Simulation summary

Q: What does DFT (r2SCAN) give for Mg3(BO3)F3 in P63/m?
A: The u_rms of Mg along c at 298 K is 0.072 Å, the square root of the mean-square displacement (MSD) of Mg along an axis normal to c at 298 K is 0.073 Å, the u_rms of B along c at 298 K is 0.070 Å, the square root of the mean-square displacement (MSD) of B along an axis normal to c at 298 K is 0.063 Å, the u_rms of O along c at 298 K is 0.083 Å and the square root of the mean-square displacement (MSD) of O along an axis normal to c at 298 K is 0.067 Å.

Q: What does DFT (r2SCAN) give for MgCr2V2S8 in #44?
A: The root mean square displacement (RMSD) of Mg along the crystallographic a axis at 298 K is 0.103 Å, the root mean square displacement (RMSD) of Mg along the crystallographic b axis at 298 K is 0.097 Å, the u_rms of Mg along c at 298 K is 0.098 Å, the root mean square displacement (RMSD) of Cr along the crystallographic a axis at 298 K is 0.098 Å, the root mean square displacement (RMSD) of Cr along the crystallographic b axis at 298 K is 0.084 Å and the u_rms of Cr along c at 298 K is 0.095 Å.

Task: estimate the r2SCAN+U result for CaVSi2O6 in #15.
Answer: root mean square displacement (RMSD) of Si along the crystallographic a axis at 298 K 0.061 Å, root mean square displacement (RMSD) of Si along the crystallographic b axis at 298 K 0.065 Å, u_rms of Si along c at 298 K 0.061 Å, root mean square displacement (RMSD) of O along the crystallographic a axis at 298 K 0.079 Å, root mean square displacement (RMSD) of O along the crystallographic b axis at 298 K 0.084 Å and u_rms of O along c at 298 K 0.079 Å

Q: What does r2SCAN+rVV10 give for Ba2SiTe2Se2 in #11?
A: The root mean square displacement (RMSD) of Te along the crystallographic a axis at 298 K is 0.130 Å, the root mean square displacement (RMSD) of Te along the crystallographic b axis at 298 K is 0.146 Å, the u_rms of Te along c at 298 K is 0.113 Å, the root mean square displacement (RMSD) of Se along the crystallographic a axis at 298 K is 0.126 Å, the root mean square displacement (RMSD) of Se along the crystallographic b axis at 298 K is 0.102 Å and the u_rms of Se along c at 298 K is 0.127 Å.

Q: What does DFT (r2SCAN) give for Ni7PtSi8 in #2?
A: The root mean square displacement (RMSD) of Si along the crystallographic a axis at 298 K is 0.070 Å, the root mean square displacement (RMSD) of Si along the crystallographic b axis at 298 K is 0.071 Å and the u_rms of Si along c at 298 K is 0.070 Å.

Q: What does r2SCAN+U give for SrCo3(PO4)3 in #74?
A: The root mean square displacement (RMSD) of Sr along the crystallographic a axis at 298 K is 0.090 Å, the root mean square displacement (RMSD) of Sr along the crystallographic b axis at 298 K is 0.100 Å, the u_rms of Sr along c at 298 K is 0.074 Å, the root mean square displacement (RMSD) of Co along the crystallographic a axis at 298 K is 0.069 Å, the root mean square displacement (RMSD) of Co along the crystallographic b axis at 298 K is 0.067 Å and the u_rms of Co along c at 298 K is 0.078 Å.

Task: estimate the r2SCAN+rVV10 result for Rb2PbThSe4 in #10.
Answer: root mean square displacement (RMSD) of Th along the crystallographic a axis at 298 K 0.093 Å, root mean square displacement (RMSD) of Th along the crystallographic b axis at 298 K 0.081 Å, u_rms of Th along c at 298 K 0.098 Å, root mean square displacement (RMSD) of Se along the crystallographic a axis at 298 K 0.108 Å, root mean square displacement (RMSD) of Se along the crystallographic b axis at 298 K 0.104 Å and u_rms of Se along c at 298 K 0.106 Å

Q: What does DFT (r2SCAN) give for SrHgO2 in #166?
A: The u_rms of Sr along c at 298 K is 0.103 Å, the square root of the mean-square displacement (MSD) of Sr along an axis normal to c at 298 K is 0.112 Å, the u_rms of Hg along c at 298 K is 0.089 Å, the square root of the mean-square displacement (MSD) of Hg along an axis normal to c at 298 K is 0.129 Å, the u_rms of O along c at 298 K is 0.094 Å and the square root of the mean-square displacement (MSD) of O along an axis normal to c at 298 K is 0.134 Å.